- hexagonal germanium dioxide, hydrogen interstitial defect, using elemental reference phases for the atomic chemical potentials: HSE06 (remark: not checked against measurements) defect formation enthalpy with the Fermi energy at midgap -0.54 eV, stable charge state q at midgap E_F 1 e, energy of formation for net charge +1 with the electron chemical potential at the VBM -3.47 eV, energy of formation for net charge -1 with the electron chemical potential at the VBM 6.77 eV
- bixbyite yttrium oxide, chlorine dopant on an oxygen site, using elemental reference phases for the atomic chemical potentials: r²SCAN with HSE06 band edges (remark: not checked against measurements) defect formation enthalpy with the Fermi energy at midgap 2.58 eV, stable charge state q at midgap E_F 1 e
- 4H-silicon carbide (space group P63mc), rhenium dopant on a silicon site, Wyckoff 2b, 4 × C at ⟨d⟩ = 1.89 Å, all Δμ = 0 relative to the elements: HSE06 (remark: a hybrid suits this metal reservoir poorly; not checked against measurements) defect formation enthalpy with the Fermi energy at midgap 4.62 eV, stable charge state q at midgap E_F 1 e, energy of formation for net charge +2 with the electron chemical potential at the VBM 2.81 eV, energy of formation for net charge +1 with the electron chemical potential at the VBM 3.05 eV, energy of formation for net charge 0 with the electron chemical potential at the VBM 4.98 eV, energy of formation for net charge -1 with the electron chemical potential at the VBM 7.59 eV
- sinoite (disilicon dinitride oxide), platinum dopant on a silicon site, using elemental reference phases for the atomic chemical potentials: HSE06 (remark: a hybrid suits this metal reservoir poorly; not checked against measurements) defect formation enthalpy with the Fermi energy at midgap 8.58 eV, stable charge state q at midgap E_F -1 e, energy of formation for net charge +1 with the electron chemical potential at the VBM 8.41 eV, energy of formation for net charge 0 with the electron chemical potential at the VBM 9.47 eV, energy of formation for net charge -1 with the electron chemical potential at the VBM 11.88 eV, energy of formation for net charge -2 with the electron chemical potential at the VBM 15.88 eV